With PBEsol+DMFT, we obtain for the (111) surface of RuIr3 in Pm-3m (4.4 Å film) a largest lasting moment of a d shell in the paramagnet of 0.266 μB, a largest instantaneous moment of a d shell of 1.630 μB and a mass enhancement of the quasiparticles of 1.092.

Calculations on Ba2La2CoTe2O12 in R-3 with PBEsol+DMFT yield a largest lasting moment of a d shell in the paramagnet of 2.846 μB and a largest instantaneous moment of a d shell of 2.877 μB.

Calculations on a neutral Ge vacancy in Co2GaGe in Fm-3m (32-atom cell) with PBEsol+DMFT yield a largest lasting moment of a d shell in the paramagnet of 0.310 μB and a largest instantaneous moment of a d shell of 1.386 μB.

With PBEsol+DMFT, we obtain for the (110) face of rhombohedral Pd2Ni2Zn3 in R-3m, no. 166 (10.5 Å film) a largest lasting moment of a d shell in the paramagnet of 0.141 μB, a largest instantaneous moment of a d shell of 0.938 μB and a mass enhancement of the quasiparticles of 1.365.

With PBEsol+DMFT, we obtain for WVO4 in Pmn21 a largest lasting moment of a d shell in the paramagnet of 1.828 μB and a largest instantaneous moment of a d shell of 2.174 μB.

With PBEsol+DMFT, we obtain for the (110) surface of Co4PtNi4 in I4/mmm (10.6 Å film) a largest lasting moment of a d shell in the paramagnet of 1.656 μB, a largest instantaneous moment of a d shell of 1.891 μB and a mass enhancement of the quasiparticles of 3.642.

With PBEsol+DMFT, we obtain for Fe3Al2Si in P63/mmc a largest lasting moment of a d shell in the paramagnet of 0.972 μB and a largest instantaneous moment of a d shell of 1.904 μB.

Calculations on the (110) face of tetragonal Fe5Co4Ni in P4/m, no. 83 (8.8 Å film) with PBEsol+DMFT yield a largest lasting moment of a d shell in the paramagnet of 2.817 μB and a largest instantaneous moment of a d shell of 2.927 μB.